When RaCo2(PO4)2·H2O in C2 is calculated with r2SCAN+U shifted to the HSE06 gap, the optical absorption edge at 1 μm⁻¹ (direct transitions only) is 5.00 eV, the calculated absorption onset relative to the band gap is 0.02 eV, the optical absorption edge at 10 μm⁻¹ (direct transitions only) is 5.78 eV, the coefficient of direct absorption for 589 nm light is 0.00 per μm and the photovoltaic efficiency limit of a 0.5 μm film from direct optical transitions is 0.0 %.
We ran r2SCAN shifted to the HSE06 gap on HoTmO$_{2}$(OH)$_{2}$ in Pm (remark: 4f levels left out) and found that its optical absorption edge at 1 μm⁻¹ (direct transitions only) is 6.25 eV, its calculated absorption onset relative to the band gap is 0.52 eV, its optical absorption edge at 10 μm⁻¹ (direct transitions only) is 6.70 eV, its coefficient of direct absorption for 589 nm light is 0.00 per μm and its photovoltaic efficiency limit of a 0.5 μm film from direct optical transitions is 0.0 %.
We ran r2SCAN shifted to the HSE06 gap + spin-orbit coupling on Cs2Li2PbBr6 in C2/m and found that its optical absorption edge at 1 μm⁻¹ (direct transitions only) is 4.08 eV, its calculated absorption onset relative to the band gap is 0.27 eV, its optical absorption edge at 10 μm⁻¹ (direct transitions only) is 4.08 eV, its coefficient of direct absorption for 589 nm light is 0.00 per μm and its photovoltaic efficiency limit of a 0.5 μm film from direct optical transitions is 0.0 %.
We ran r2SCAN+rVV10 shifted to the HSE06 gap on GeN$_{4}$H$_{10}$F$_{6}$ in P2$_{1}$/c and found that its optical absorption edge at 1 μm⁻¹ (direct transitions only) is 7.90 eV, its calculated absorption onset relative to the band gap is 0.91 eV, its optical absorption edge at 10 μm⁻¹ (direct transitions only) is 9.30 eV, its coefficient of direct absorption for 589 nm light is 0.00 per μm and its photovoltaic efficiency limit of a 0.5 μm film from direct optical transitions is 0.0 %.
We ran r2SCAN+rVV10 shifted to the HSE06 gap on ordered LiInTe$_{0.5}$S$_{1.5}$ in C2 and found that its optical absorption edge at 1 μm⁻¹ (direct transitions only) is 2.84 eV, its calculated absorption onset relative to the band gap is 0.09 eV, its optical absorption edge at 10 μm⁻¹ (direct transitions only) is 3.53 eV, its coefficient of direct absorption for 589 nm light is 0.00 per μm and its photovoltaic efficiency limit of a 0.5 μm film from direct optical transitions is 6.4 %.
We ran r2SCAN+rVV10 shifted to the HSE06 gap on δ-germanium disulfide and found that its optical absorption edge at 1 μm⁻¹ (direct transitions only) is 3.59 eV, its calculated absorption onset relative to the band gap is 0.24 eV, its optical absorption edge at 10 μm⁻¹ (direct transitions only) is 3.93 eV, its coefficient of direct absorption for 589 nm light is 0.00 per μm and its photovoltaic efficiency limit of a 0.5 μm film from direct optical transitions is 0.9 %.
We ran r2SCAN shifted to the HSE06 gap on Mg$_{3}$MoO$_{6}$ in R-3 and found that its optical absorption edge at 1 μm⁻¹ (direct transitions only) is 3.94 eV, its calculated absorption onset relative to the band gap is 0.12 eV, its optical absorption edge at 10 μm⁻¹ (direct transitions only) is 4.12 eV, its coefficient of direct absorption for 589 nm light is 0.00 per μm and its photovoltaic efficiency limit of a 0.5 μm film from direct optical transitions is 0.0 %.
We ran r2SCAN shifted to the HSE06 gap + spin-orbit coupling on Bi$_{2}$Ti$_{2}$O$_{7}$ (bismuth pyrotitanate) in Ima2 and found that its optical absorption edge at 1 μm⁻¹ (direct transitions only) is 3.86 eV, its calculated absorption onset relative to the band gap is 0.31 eV, its optical absorption edge at 10 μm⁻¹ (direct transitions only) is 3.95 eV, its coefficient of direct absorption for 589 nm light is 0.00 per μm and its photovoltaic efficiency limit of a 0.5 μm film from direct optical transitions is 0.1 %.
We ran r2SCAN shifted to the HSE06 gap on Bi$_{4}$V$_{2}$O$_{11}$ in P-1 and found that its optical absorption edge at 1 μm⁻¹ (direct transitions only) is 3.35 eV, its calculated absorption onset relative to the band gap is 0.05 eV, its optical absorption edge at 10 μm⁻¹ (direct transitions only) is 3.79 eV, its coefficient of direct absorption for 589 nm light is 0.00 per μm and its photovoltaic efficiency limit of a 0.5 μm film from direct optical transitions is 1.9 %.
We ran r2SCAN shifted to the HSE06 gap + spin-orbit coupling on Pb2Fe(CN)6 in P-3 and found that its optical absorption edge at 1 μm⁻¹ (direct transitions only) is 4.31 eV, its calculated absorption onset relative to the band gap is 0.04 eV, its optical absorption edge at 10 μm⁻¹ (direct transitions only) is 4.38 eV, its coefficient of direct absorption for 589 nm light is 0.00 per μm and its photovoltaic efficiency limit of a 0.5 μm film from direct optical transitions is 0.0 %.
We ran r2SCAN shifted to the HSE06 gap + spin-orbit coupling on SrCaPb2Br8 in P2/m and found that its optical absorption edge at 1 μm⁻¹ (direct transitions only) is 3.62 eV, its calculated absorption onset relative to the band gap is 0.30 eV, its optical absorption edge at 10 μm⁻¹ (direct transitions only) is 3.82 eV, its coefficient of direct absorption for 589 nm light is 0.00 per μm and its photovoltaic efficiency limit of a 0.5 μm film from direct optical transitions is 0.8 %.
We ran r2SCAN shifted to the HSE06 gap on Ba$_{2}$Ca(PO$_{4}$)$_{2}$ in C2/m and found that its optical absorption edge at 1 μm⁻¹ (direct transitions only) is 6.14 eV, its calculated absorption onset relative to the band gap is 0.59 eV, its optical absorption edge at 10 μm⁻¹ (direct transitions only) is 7.88 eV, its coefficient of direct absorption for 589 nm light is 0.00 per μm and its photovoltaic efficiency limit of a 0.5 μm film from direct optical transitions is 0.0 %.
We ran r2SCAN+U+rVV10 shifted to the HSE06 gap on MnFeCl4 in C2/m and found that its optical absorption edge at 1 μm⁻¹ (direct transitions only) is 3.82 eV, its calculated absorption onset relative to the band gap is 0.57 eV, its optical absorption edge at 10 μm⁻¹ (direct transitions only) is 5.66 eV, its coefficient of direct absorption for 589 nm light is 0.00 per μm and its photovoltaic efficiency limit of a 0.5 μm film from direct optical transitions is 0.5 %.
We ran r2SCAN+rVV10 shifted to the HSE06 gap on RbLiHgBr$_{4}$ in P2$_{1}$/m and found that its optical absorption edge at 1 μm⁻¹ (direct transitions only) is 3.33 eV, its calculated absorption onset relative to the band gap is 0.03 eV, its optical absorption edge at 10 μm⁻¹ (direct transitions only) is 3.76 eV, its coefficient of direct absorption for 589 nm light is 0.00 per μm and its photovoltaic efficiency limit of a 0.5 μm film from direct optical transitions is 2.0 %.
We ran r2SCAN shifted to the HSE06 gap on Cs$_{2}$Pt(IO$_{3}$)$_{6}$ in R-3 and found that its optical absorption edge at 1 μm⁻¹ (direct transitions only) is 4.10 eV, its calculated absorption onset relative to the band gap is 0.06 eV, its optical absorption edge at 10 μm⁻¹ (direct transitions only) is 4.69 eV, its coefficient of direct absorption for 589 nm light is 0.00 per μm and its photovoltaic efficiency limit of a 0.5 μm film from direct optical transitions is 0.0 %.
When NH$_{4}$CsI$_{2}$ in I4$_{1}$/amd is calculated with r2SCAN+rVV10 shifted to the HSE06 gap, the optical absorption edge at 1 μm⁻¹ (direct transitions only) is 4.76 eV, the calculated absorption onset relative to the band gap is 0.02 eV, the optical absorption edge at 10 μm⁻¹ (direct transitions only) is 5.49 eV, the coefficient of direct absorption for 589 nm light is 0.00 per μm and the photovoltaic efficiency limit of a 0.5 μm film from direct optical transitions is 0.0 %.
We ran r2SCAN+rVV10 shifted to the HSE06 gap on TlCaSeI in R3m and found that its optical absorption edge at 1 μm⁻¹ (direct transitions only) is 3.38 eV, its calculated absorption onset relative to the band gap is 0.62 eV, its optical absorption edge at 10 μm⁻¹ (direct transitions only) is 3.73 eV, its coefficient of direct absorption for 589 nm light is 0.00 per μm and its photovoltaic efficiency limit of a 0.5 μm film from direct optical transitions is 1.8 %.
When Rb$_{2}$KHfOF$_{5}$ in I4mm is calculated with r2SCAN shifted to the HSE06 gap, the optical absorption edge at 1 μm⁻¹ (direct transitions only) is 6.18 eV, the calculated absorption onset relative to the band gap is 0.15 eV, the optical absorption edge at 10 μm⁻¹ (direct transitions only) is 8.08 eV, the coefficient of direct absorption for 589 nm light is 0.00 per μm and the photovoltaic efficiency limit of a 0.5 μm film from direct optical transitions is 0.0 %.
When CdPbI₂Br₂ in C2/m, monoclinic is calculated with r2SCAN+rVV10 shifted to the HSE06 gap, the optical absorption edge at 1 μm⁻¹ (direct transitions only) is 3.77 eV, the calculated absorption onset relative to the band gap is 0.42 eV, the optical absorption edge at 10 μm⁻¹ (direct transitions only) is 3.90 eV, the coefficient of direct absorption for 589 nm light is 0.00 per μm and the photovoltaic efficiency limit of a 0.5 μm film from direct optical transitions is 0.3 %.
We ran r2SCAN shifted to the HSE06 gap on NaHg2O2Cl in P6222 and found that its optical absorption edge at 1 μm⁻¹ (direct transitions only) is 4.31 eV, its calculated absorption onset relative to the band gap is 0.91 eV, its optical absorption edge at 10 μm⁻¹ (direct transitions only) is 4.66 eV, its coefficient of direct absorption for 589 nm light is 0.00 per μm and its photovoltaic efficiency limit of a 0.5 μm film from direct optical transitions is 0.1 %.
When C$_{11}$H$_{9}$AgClN$_{3}$S in P-1 is calculated with r2SCAN+rVV10 shifted to the HSE06 gap, the optical absorption edge at 1 μm⁻¹ (direct transitions only) is 3.90 eV, the calculated absorption onset relative to the band gap is 0.02 eV, the optical absorption edge at 10 μm⁻¹ (direct transitions only) is 4.19 eV, the coefficient of direct absorption for 589 nm light is 0.00 per μm and the photovoltaic efficiency limit of a 0.5 μm film from direct optical transitions is 0.1 %.
When KN2SO2F5 in P21/m is calculated with r2SCAN+rVV10 shifted to the HSE06 gap, the optical absorption edge at 1 μm⁻¹ (direct transitions only) is 5.54 eV, the calculated absorption onset relative to the band gap is 0.05 eV, the optical absorption edge at 10 μm⁻¹ (direct transitions only) is 5.83 eV, the coefficient of direct absorption for 589 nm light is 0.00 per μm and the photovoltaic efficiency limit of a 0.5 μm film from direct optical transitions is 0.0 %.
When BeSe (beryllium selenide) in P4/nmm is calculated with r2SCAN+rVV10 shifted to the HSE06 gap, the optical absorption edge at 1 μm⁻¹ (direct transitions only) is 4.85 eV, the calculated absorption onset relative to the band gap is 1.35 eV, the optical absorption edge at 10 μm⁻¹ (direct transitions only) is 5.64 eV, the coefficient of direct absorption for 589 nm light is 0.00 per μm and the photovoltaic efficiency limit of a 0.5 μm film from direct optical transitions is 0.1 %.
We ran r2SCAN+rVV10 shifted to the HSE06 gap on C$_{14}$H$_{12}$Cl$_{2}$O$_{2}$ in P-1 and found that its optical absorption edge at 1 μm⁻¹ (direct transitions only) is 3.18 eV, its calculated absorption onset relative to the band gap is 0.49 eV, its optical absorption edge at 10 μm⁻¹ (direct transitions only) is 3.19 eV, its coefficient of direct absorption for 589 nm light is 0.00 per μm and its photovoltaic efficiency limit of a 0.5 μm film from direct optical transitions is 1.9 %.